| compound | symmetry | case | functional | remark | result |
|---|---|---|---|---|---|
| hydroxylated monoclinic ZrO2(-111), with 4.5 bridging OH per nm² | - | C atom (in C4H11N2Zr; bonded to 2 H, N and Zr, and to Zr of the surface) of the adsorbed product of the step O-Zr(NMe2)3* → O-Zr(NMe2)(NMeCH2)* + HNMe2 (earlier: Zr(NMe2)4 binds at O-H and loses NMe2 as HNMe2), coverage 0.75 per nm² | r2SCAN on r2SCAN+rVV10 geometries | the product may have lower forms | Bader charge of C (ground state) -0.12 e; Bader charge of C (with the core hole, counting its charge) -0.91 e; adsorbate's gain of Bader electrons with the core hole (which overstates the charge transfer) 0.28 |
| Rh at the Cu/β-Si3N4 coincidence phase boundary, (111) plane of Cu against (0001) plane of β-Si3N4 | - | interfacial solute density of one atom per 0.50 nm², 9:1 surface cells in coincidence at 0°, Si3N4 side strained by -0.3% and -0.3% | DFT (r2SCAN) | this method missed its lab check; an idealized interface, with no sites tried inside the Si3N4; the conductor would break within itself first; the fracture surfaces are metastable | Rice-Wang change in the work of separation per solute atom (negative if embrittling) (solute on the Cu fracture surface) 0.38 eV; change in the work of separation per area (solute on the Cu fracture surface) 0.12 J/m² |
| reaction Ir(EtCp)(chd)* → Ir(cyclo[C(CHCH3)CHCHCHCH])(chd)* + H* on Ir(111) precovered with 5.6 CO per nm² | - | 1.61 nm² cell, chd: 1,3-cyclohexadiene | r2SCAN+rVV10//rev-vdW-DF2 | the same calculation in rev-vdW-DF2 missed its lab check on clean surfaces' barriers; any barrier to entering the layer is left out | energy of the transition state relative to the gas-phase reactant -0.81 eV |
| Ni2Si | Pnma | S trapped at a vacancy of Si, S next to 9 Ni, including the vacancy's formation, S taken from S2 gas, removed Si referred to the pure element | RPBE on rescaled r2SCAN geometries | not checked against measurements | solution energy (without zero-point energy) 1.51 eV; solution energy (with zero-point energy from r2SCAN) 1.54 eV |
| diamond-cubic Ge | Fd-3m | Au on Ge's site, at the measured lattice, charge 0, spin 1/2, about Cs symmetry, nucleus: Ge with 3 Ge at 2.41 to 2.47 Å and 1 Au at 2.48 Å, 3.89 Å from the atom with the most spin | PBEsol on HSE06 geometries | sensitive to the k-mesh; rough, as it's sensitive to the k-mesh; the isotropic part lacks core polarization | isotropic ⁷³Ge hyperfine coupling a 1.39 MHz; axial ⁷³Ge hyperfine coupling b (A∥ = a + 2b) 0.13 MHz |
| 4H-carborundum | - | C_i-O_i associate, total magnetic moment 0 μB for q = 0 and 1 μB for q = -1, metastable configuration at q = 0 | HISS + one-dimensional multiphonon theory with HSE06 coupling | other routes probably dominate; such values missed their lab check badly, and real capture can be far faster | direct multiphonon capture cross-section at 300 K (hole capture at charge -1) 1.3e-20 cm² |
| breaking of the Si–O bond in the SiO2 model compound Si(OSiH3)(OH)F-OSiH3 by HF combined with HCl under aqueous conditions | - | associative mechanism, 3 additional explicit waters, preformed etchant complex at 1 mol/L | B3LYP-D4/C-PCM | this method missed its lab check | Gibbs energy rise at 25 °C (between the two points that set ωB97M-V's barrier) 56.8 kJ/mol |
| β-trisilicon tetranitride | - | Al_Si-Mg_Si associate, global-minimum configuration found for each charge state | HSEsol | the pair may not be bound; not checked against measurements | transition level above valence band (-1/-2) 1.56 eV; pressure coefficient of the transition level's height above the valence band (-1/-2) 24 meV/GPa; pressure coefficient of the transition level's depth below the conduction band (-1/-2) -11 meV/GPa |
| the reactant complex of the gas-phase protolysis IrCl(CO)3 + H2O2 → Ir(OOH)(CO)3 + HCl | - | singlet | r2SCAN-D4//ωB97X-D3(BJ) | not checked against measurements | enthalpy at 298 K relative to the separated reactants -23.8 kJ/mol |
| C on Si's site near the interface of nitrided SiO2 on the polar faces of 4H-SiC | - | 3.2 Å into the 4H-SiC from interface 1, the Si face, (0001), of 4H-SiC against nitrided SiO2, at a site bonded to 4 C | hybrid DFT (HSE06) | one site in one model; this method missed its lab check | isotropic C-13 hyperfine coupling of the atom with the most spin (charge state +1) 59.3 MHz |
| an As vacancy near the interface of Al2O3 on As-terminated In0.5Ga0.5As(001) | - | 3.8 Å into the In0.5Ga0.5As from interface 1, the upper As-terminated (001) face of In0.5Ga0.5As against Al2O3, at a site bonded to 2 Ga + 2 In | hybrid DFT (HSE06) | one site in one model; a metastable level; includes a wider rearrangement of the stack; not converged with the cell's size; this method missed its lab check | transition level above valence band of In0.5Ga0.5As (0/-1) 0.37 eV; transition level below conduction band of In0.5Ga0.5As (0/-1) 0.15 eV; transition level above valence band of amorphous Al2O3 (0/-1) 4.44 eV; transition level below conduction band of amorphous Al2O3 (0/-1) 1.00 eV |
| zinc-blende InAs | F-43m | Br on As's site, charge +2, no free-carrier scattering, 1e20 defects/cm³ | HSE06 (partly with r2SCAN force constants) + T-matrix and Boltzmann transport | the same calculation in r2SCAN missed its lab check on dopants that give free carriers; the defect's scattering is probably a little low | lattice thermal conductivity at 300 K (free paths limited by boundaries to 20 nm) 2.65 W/(m K); lattice thermal conductivity at 300 K (free paths limited by boundaries to 100 nm) 4.83 W/(m K); lattice thermal conductivity at 300 K (free paths limited by boundaries to 1000 nm) 8.61 W/(m K) |
| initially bare tetragonal SrTiO3(001), SrO-ended, after replacing 9.9 O per nm² by S | - | reaction O(surface) + 1/2 S2(g) → S(surface) + 1/2 O2(g), simulation cell with a 1.21 nm² cross-section parallel to the surface | rev-vdW-DF2//r2SCAN+rVV10 | not checked against measurements; the slab may be too thin; this coverage is unstable against its neighbours, or a lower structure was missed | mean reaction energy (from zero up to this coverage) 1.81 eV |
| monoclinic HfO2 | P21/c | S on O's site next to a vacancy of O, charge -1, spin 1/2, on the O site with 3 Hf at a mean 2.08 Å and the O site with 3 Hf at a mean 2.08 Å, about C1 symmetry, nucleus: S with 4 Hf at 2.37 to 3.03 Å and 1 O at 2.72 Å, part of the defect, 2.37 Å from the atom with the most spin | DD-PBE0 on HSE06 geometries | this charge is never the stable one; the isotropic part lacks core polarization | isotropic ³³S hyperfine coupling a -2.96 MHz; axial ³³S hyperfine coupling b (A∥ = a + 2b) 0.70 MHz |
| gaseous BFBr2 | - | name: dibromofluoroborane | binary-encounter-Bethe (BEB) theory on G0W0 levels//ωB97X-D3(BJ) | not checked against measurements | electron-impact ionization rate coefficient (Maxwellian electrons, kT = 2 eV) 2.1e-16 m³/s; electron-impact ionization rate coefficient (Maxwellian electrons, kT = 3 eV) 2e-15 m³/s; electron-impact ionization rate coefficient (Maxwellian electrons, kT = 5 eV) 1.4e-14 m³/s; electron-impact ionization rate coefficient (Maxwellian electrons, kT = 10 eV) 7.4e-14 m³/s |
| cubic Sc2O3 | Ia-3 | N on O's site, net spin 2 μB at charge +3 and 1 μB at charge +2 | DFT (r2SCAN) | one charge is never the lowest (negative U); this method missed its lab check | transition level above valence band (+3/+2) 0.44 eV; transition level below conduction band (+3/+2) 4.00 eV |
| amorphous indium gallium zinc oxide with an atomic ratio of In:Ga:Zn = 5:1:6 | - | H atom (neighbours Ga at 1.68 Å (which has 4 O), In at 2.17 Å (4 O); nearest O at 2.59 and 2.62 Å) at an O vacancy holding two H (charge +2; as one H on metal and a hydroxyl; the missing O was bonded to 2 In and 1 Ga; nearest metals Ga at 1.8 Å, In at 2.3 Å, In at 2.4 Å, Zn at 3.4 Å and Zn at 3.7 Å) | HSE06 on r2SCAN geometries | such values missed their lab check, which had only other elements; a learned potential made the glass | quadrupole coupling C_Q of ²H 0.063 MHz; field-gradient asymmetry η 0.20 |
| amorphous-phase Na2Si2O5 | - | one N2 molecule, at the migration bottleneck of one glass model, centred 0.74 Å from the nearest atom before gas insertion, tightest contact 2.34 Å from guest N to host Na | rev-vdW-DF2 on r2SCAN+rVV10 geometries | not checked against measurements; a learned potential made the glass; bonds of the glass change; what the saddle joins is unconfirmed; the barrier is only a lower bound for its path; one of the path's saddles is unconfirmed, so the barrier may be too low; a lower path may be missing | barrier to permeation (highest point of the easiest path through the glass, relative to the free gas) 1.35 eV; barrier to diffusion (highest point of the easiest path through the glass, relative to the lowest site) 1.27 eV |
| Al4Sb3As | P-43m | Ta_i center, atomically ordered alloy | r2SCAN+rVV10 | the spin is unsure; a lower state may be missing | unpaired electrons (charge +2) 3; unpaired electrons (charge +1) 2; unpaired electrons (charge 0) 1; local moment on the Ta atom (charge +2, in its PAW sphere) 1.53 μB; local moment on the Ta atom (charge +1, in its PAW sphere) 1.02 μB; local moment on the Ta atom (charge 0, in its PAW sphere) 0.57 μB |
| amorphous indium gallium zinc oxide with an atomic ratio of In:Ga:Zn = 1:1:4 | - | Zn atom (with a share of the trapped electrons; neighbours O at 1.97, 2.05 and 2.07 Å; nearest metal Zn at 2.50 Å; 1.58 Å from the defect) at an O vacancy with one H 2.9 Å away (charge -1; as H on metal; the missing O was bonded to 4 Zn; the metals nearest to the vacant site are Zn at 1.1 Å, Zn at 1.6 Å, Zn at 2.2 Å, Zn at 3.2 Å and Zn at 3.3 Å) | HSE06 on r2SCAN geometries | such values missed their lab check; a learned potential made the glass; metals trap two of the electrons, and in HSE06 such forms are almost never as stable as charge +1; includes a lasting rearrangement of the glass | quadrupole coupling C_Q of ⁶⁷Zn -12.7 MHz; field-gradient asymmetry η 0.05 |
| PtAl2 | Fm-3m | fluorite-type structure, in compression along [111], other stresses relaxed | DFT-PBEsol | past the first instability in r2SCAN | true compressive stress (at 20% compressive strain) 24.5 GPa; true compressive stress (at 22% compressive strain) 26.1 GPa |
| amorphous SiO2 with 4.1 OH per nm² | - | band of the bend of OH bonded to Si (mixed with the Si-O stretch of OH bonded to Si; motion of the slab's own bonds; the 3rd highest in wavenumber of 3 such; 3 modes per cell), 1.5 nm² cell | DFT-PBEsol | such values missed their lab check in r2SCAN+rVV10; one small patch, and a learned potential made the glass; less sure, as it couples to atoms that were held | harmonic wavenumber (intensity-weighted mean) 836 cm-1 |
| CoSi2 | Fm-3m | Fe migration by the vacancy mechanism, on Co's site, paired with a vacancy of Co | PBEsol on r2SCAN geometries | the same calculation in r2SCAN missed its lab check; an upper bound; a lower path may be missing | activation energy of diffusion at a fixed vacancy concentration 2.34 eV |
| amorphous Ga-Zn oxide (Ga:Zn = 1:1) | - | O atom (bonded to 1 Ga and 3 Zn; 3.48 Å from the defect) at interstitial H (charge -1; as H on metal; nearest metals Zn at 1.6 Å, Zn at 2.0 Å, Zn at 3.2 Å, Ga at 3.2 Å and Zn at 3.5 Å) | LAK on r2SCAN geometries | such values missed their lab check; a learned potential made the glass; usually not the lowest form at this charge | quadrupole coupling C_Q of ¹⁷O -2.26 MHz |